Simulation summary

Q: What does r2SCAN+rVV10 + transition-state theory with a kT/h prefactor give for a Si dangling bond (backed by two C and one O) near the interface of SiO2 on 3C-SiC(001) (0.8 Å into the 3C-SiC from interface 2, total charge 0, reaction: Si• + H2 → Si-H + H) (remark: one path at one site in one model; the same calculation in HSE06 missed its lab check)?
A: The common logarithm of the forward rate coefficient in s⁻¹, with zero-point correction, at 125 °C is -2.2 and the common logarithm of the forward rate coefficient in s⁻¹, with zero-point correction, at 400 °C is 4.2.

Task: estimate the DFT (r2SCAN) result for an ordered alloy with C substituting for 1 of 8 N atoms in AlN (space group P63mc) (wurtzite, neutral Al8N7C cell (Cm), pulled along [0001] with lateral and shear stresses relaxed to zero) (remark: the structure may change to another form before the highest stress; the cell distorts with no load, and only one orientation of that was followed).
Answer: true stress in tension at 5.9% strain 15.7 GPa, true stress in tension at 8.4% strain 24.1 GPa, true stress in tension at 10.9% strain 31.6 GPa, true stress in tension at 13.4% strain 37.3 GPa and true stress in tension at 15.9% strain 40.2 GPa

Q: What does transition-state theory on rev-vdW-DF2 with r2SCAN+rVV10's prefactor give for Cl single adatom on wurtzite-structure ZnO (10-10), no adsorbates (remark: the same calculation in r2SCAN+rVV10 missed its lab check on barriers)?
A: The single-path hopping rate in the second most favourable direction at 25 °C is 3.3e-06 s⁻¹, the single-path hopping rate in the second most favourable direction at 100 °C is 0.018 s⁻¹, the single-path hopping rate in the second most favourable direction at 250 °C is 330 s⁻¹ and the single-path hopping rate in the second most favourable direction at 400 °C is 76000 s⁻¹.

Task: estimate the HSE06 on r2SCAN geometries result for an O atom (bonded to 1 In and 2 Ga; 3.63 Å from the defect) at an O vacancy (charge 0; the missing O was bonded to 1 In and 2 Ga; nearest metals Ga at 1.5 Å, In at 1.5 Å, Ga at 2.5 Å, Ga at 3.3 Å and In at 3.4 Å) in amorphous In-Ga oxide (In:Ga = 1:2) (remark: such values missed their lab check; a learned potential made the glass).
Answer: ¹⁷O QCC (C_Q) 5.54 MHz

Task: estimate the DFT (r2SCAN) result for O-site vacancy in 1:1 Sn:Zn amorphous oxide (cation atomic ratio) (mean of the values at the individual sites) (remark: a learned potential made the glass; not checked against measurements).
Answer: Em,min for one vacancy hop, q = +2 0.52 eV

Task: estimate the harmonic transition-state theory on rev-vdW-DF2 result for the reaction Ti(N(CH3)2)3(Cp)* → Ti(N(CH3)2)2(Cp)* + N(CH3)2* on Si-terminated C54-TiSi2(111) precovered with 4.4 I per nm² (1.82 nm² cell) (remark: this method missed its lab check on clean surfaces' barriers; the layer rearranges into a higher form than its reference, and a lower one may exist; may be too fast, as any rise to the separated fragments isn't counted).
Answer: log₁₀ of the forward rate constant kf (s⁻¹) at 200 °C 1.1, log₁₀ of the forward rate constant kf (s⁻¹) at 300 °C 2.9, log₁₀ of the forward rate constant kf (s⁻¹) at 400 °C 4.2 and log10 of the reactive sticking coefficient at 300 °C, neglecting site blocking by the layer -10.6

Q: What does transition-state theory on RPBE with PBEsol's prefactor give for a single Al adatom on Ir(110) (remark: the same calculation in r2SCAN+rVV10 missed its lab check on barriers)?
A: The single-path hopping rate in the second most favourable direction at 25 °C is 4e-08 s⁻¹, the single-path hopping rate in the second most favourable direction at 100 °C is 0.00042 s⁻¹, the single-path hopping rate in the second most favourable direction at 250 °C is 16 s⁻¹ and the single-path hopping rate in the second most favourable direction at 400 °C is 5600 s⁻¹.

Task: estimate the ωB97M-V/SMD//B3LYP-D4 result for H3PO4-mediated Hf–O bond scission in the HfO2 model cluster Hf(OH)F2-OHf(OH)3 in water (microsolvated by 3 extra waters, 1 mol/L etchant, metal binds the entering ligand first) (remark: this method missed its lab check; no saddle was found, so a constrained structure stands in for it; includes the metal's uptake of water; the metal may hold too few waters; forms with a further bridge, which can be much lower, were left out).
Answer: electronic energy of TS3 (Hf-O bond cleavage) relative to the separated reactants -198.1 kJ/mol

Q: What does HSE06 on r2SCAN+rVV10 geometries give for layered hexagonal Al0.75Sc0.25N, held flat, with Si substituted on 6.25% of cation sites and 2.08% of cation sites left vacant for charge compensation (pinned to the wurtzite polymorph's (0001) surface mesh, biaxial in-plane strain of +2%, cation disorder from a single Al32Sc12Si3N48 SQS) (remark: not checked against measurements)?
A: The total energy relative to the wurtzite-structure film is 170.8 meV per formula unit.

Task: estimate the r2SCAN on r2SCAN+rVV10 geometries result for an F atom (in F5Mo; bonded to Mo, and to 2 La of the surface; F-Mo 1.93 Å, F-surface La 2.84 to 2.87 Å; one of 2 alike) of reacted MoF6 (split into F5MoO (with O from the slab, on La) and F (on La)) on pristine hexagonal La2O3(0001) (at a coverage of 0.83/nm²) (remark: other products may be lower).
Answer: net Bader charge of the fluorine atom in the ground state -0.69 e

Q: What does r2SCAN on HSE06 geometries give for Ir on Ti's site in rutile TiO2 (space group P42/mnm) (charge 0, spin 1/2, about C2h symmetry, nucleus: Ti with 6 O at 1.92 to 1.99 Å, 3.59 Å from the atom with the most spin, mean of 4 alike) (remark: hardly checked against measurements for such a metal; in a test radical the isotropic part was over 25% off the all-electron value)?
A: The isotropic HFCC of titanium-47 is 0.60 MHz and the axial component of the ⁴⁷Ti hyperfine tensor, (A∥ − a_iso)/2 is -0.14 MHz.

Task: estimate the LAK on r2SCAN geometries result for an O atom (bonded to 1 Ga and 2 Zn; 3.66 Å from the defect) at an O vacancy (charge 0; the missing O was bonded to 1 Ga and 3 Zn; nearest metals Zn at 1.5 Å, Ga at 1.7 Å, Zn at 2.2 Å, Zn at 2.2 Å and Zn at 3.3 Å) in amorphous gallium zinc oxide with an atomic Ga:Zn ratio of 1:2 (remark: such values missed their lab check; a learned potential made the glass).
Answer: ¹⁷O QCC (C_Q) 4.51 MHz

Task: estimate the rev-vdW-DF2//r2SCAN+rVV10 result for the reaction OH(surface) + HBr(g) → Br(surface) + H2O(g) on hydroxylated α-Al2O3(0001), with 15.3 bridging OH per nm², after replacing 10.2 OH per nm² by Br (1.37 nm² cell) (remark: not checked against measurements; a rebuilt layer, which a real surface needn't reach).
Answer: coverage-averaged reaction energy, 0 → this coverage 0.39 eV and average reaction energy from 5.1 per nm² to this coverage 0.44 eV

Q: What does r2SCAN+rVV10//rev-vdW-DF2 give for the reaction SiH4* + Cl* → SiH3* + HCl* on Si-terminated tetragonal WSi2(112) precovered with 8.0 Cl per nm² (1.24 nm² cell) (remark: the same calculation in rev-vdW-DF2 missed its lab check on clean surfaces' barriers; the surface itself rearranges; the layer rearranges into a lower form than its reference; the layer has a lower arrangement that the search missed; the barrier may be too high, as the path starts above the reactants' lowest state; the layer rearranges into a higher form than its reference, and a lower one may exist; may include a further rebuilding of the surface)?
A: The barrier height from the separately adsorbed reactants is 1.90 eV.

Q: What does binary-encounter-Bethe (BEB) theory on Hartree-Fock orbitals with an ωB97M-V threshold give for gaseous SnMe3Et (name: ethyltrimethyltin) (remark: this method missed its lab check)?
A: The peak value of the total electron ionisation cross-section Q_ion is 18.6 Å².

Q: What does PBEsol ΔSCF on r2SCAN+rVV10 geometries give for a surface Ga atom (bonded to 3 O, and to Cl of the adsorbate; level with the adsorbate-free surface's top heavy atom) beside reacted BCl3 (split into BCl2 (on Ga and O) and Cl (on Ga)) on bare (010) face of beta-Ga2O3 (at a coverage of 0.73/nm²) (remark: its lab check passed, but had no case like this; the surface is metastable, as it has a lower form; other products may be lower)?
A: The ΔEB(Ga 2p3/2) relative to the substrate line is 1.05 eV.

Task: estimate the DFT (r2SCAN) result for a Ga atom (bonded to 4 O; to 5 O without the defect; 2.44 Å from the defect) at interstitial H (charge -1; as H on metal; nearest metals In at 1.7 Å, Ga at 2.4 Å, Ga at 2.9 Å, In at 2.9 Å and In at 3.2 Å) in amorphous InGaZnO_x (In/Ga/Zn molar ratio 3/1/1) (remark: such values missed their lab check; a learned potential made the glass; usually not the lowest form at this charge).
Answer: ⁷¹Ga quadrupole coupling C_Q (eQV_zz/h) 29.1 MHz and electric field gradient asymmetry parameter 0.39

Q: What does DFT (r2SCAN) give for an O atom (bonded to 1 In and 2 Zn; 1.84 Å from the defect) at interstitial H (charge +1; as a hydroxyl; nearest metals Zn at 2.4 Å, Zn at 2.6 Å, Zn at 2.6 Å, Zn at 2.8 Å and Zn at 2.9 Å) in amorphous indium zinc oxide with an atomic In:Zn ratio of 1:5 (remark: not checked against measurements; a learned potential made the glass; includes a lasting rearrangement of the glass; without the cell's charged background, about 0.2 eV higher per unit of positive charge; with the core hole its sign may differ)?
A: The O 1s binding energy shift in the initial-state approximation, relative to the O mean in the pristine film is -0.28 eV and the initial-state O 1s core-level binding energy shift relative to the same atom in the defect-free structure is 0.00 eV.

Q: What does DFT (r2SCAN) give for Cd on Ga's site next to a vacancy of Ga in zinc-blende GaP (space group F-43m) (in its lowest form at each charge) (remark: the pair may not be bound; not checked against measurements)?
A: The relaxation volume for q = -4, EF at the VBM is -1.7 Å3, the relaxation volume in charge state -4 with the Fermi level at the conduction band minimum is 10.6 Å3, the minimum dE_f/dε over defect orientations for biaxial tensile strain in the (001) plane, q = -4, EF at the VBM is 4 meV/%, the max. slope of formation energy vs. (001) biaxial tensile strain across orientational variants of the defect, q = -4, EF = VBM is 25 meV/%, the lowest slope of formation energy vs. tensile strain among defect orientations, uniaxial stress along [110], charge -4, Fermi level at the valence band maximum is 0 meV/% and the max. dE_f/dε over orientations (uniaxial stress ∥ [110], tensile ε > 0, q = -4, EF = E_VBM) is 16 meV/%.

Q: What does PBEsol on HSE06 geometries give for the Ca_Hf-Li_i complex in baddeleyite-type HfO2 (charge 0, spin 1/2, about C1 symmetry, nucleus: Hf with 7 O at 2.05 to 2.20 Å, 3.52 Å from the atom with the most spin) (remark: this charge is never the stable one; the isotropic part lacks core polarization)?
A: The isotropic hyperfine coupling constant of ¹⁷⁷Hf is -8.61 MHz and the ¹⁷⁷Hf dipolar HFC A_dip (A∥ = A_iso + 2A_dip) is 0.37 MHz.

Q: What does PBEsol ΔSCF on r2SCAN+rVV10 geometries give for an S atom (bonded to 2 H, and to In of the surface) of intact adsorbed H2S on pristine InP (110) facet (at a coverage of 0.68/nm²) (remark: not checked against measurements)?
A: The S 2p3/2 core-level shift with respect to S bound to 2 H atoms in gaseous H2S is -1.91 eV.

Q: What does RPBE//r2SCAN+rVV10 give for the reaction HCl(g) → Cl(surface) + 1/2 H2(g) on W(110), with half a layer of O in threefold hollows (2×1), after adsorbing 14.2 Cl per nm² (1.13 nm² cell) (remark: r2SCAN+rVV10 missed its lab check; a rebuilt layer, which a real surface needn't reach)?
A: The coverage-averaged reaction energy, 0 → this coverage is -0.10 eV.

Q: What does HISS give for an O vacancy with added H and NH2 near the interface of SiO2 on Si(001) (model 2) (at a depth of 0.8 Å in the Si from interface 1) (remark: one site in one model; a lower structure may be missing; not checked against measurements)?
A: The binding energy (positive if bound) relative to a free H atom and a free NH2 radical (charge 0 before and after) is 4.57 eV, the binding energy (positive if bound) relative to a free H atom and a free NH2 radical (Fermi level at the VBM of Si) is 5.33 eV, the binding energy (positive if bound) relative to a free H atom and a free NH2 radical (Fermi level at mid-gap of Si) is 4.57 eV and the binding energy (positive if bound) relative to a free H atom and a free NH2 radical (Fermi level at the CBM of Si) is 4.57 eV.

Q: What does HSE06 ΔSCF on r2SCAN+rVV10 geometries give for a C atom (in COS; bonded to O and S, and to Si of the surface) of reacted COS (inserted into a surface Si-Si bond) on Si(100)-2×1 surface saturated with H–Si–Si–OH dimers, all oriented the same way within a row (at a coverage of 0.85/nm²) (remark: not checked against measurements; the surface is metastable, as it has a lower form; other products may be lower; less sure, as electrons probably drifted into a level that the hole pulls down)?
A: The C 1s core-level shift (CLS) from the C with O and S as bonded neighbors in an isolated COS molecule is -4.83 eV.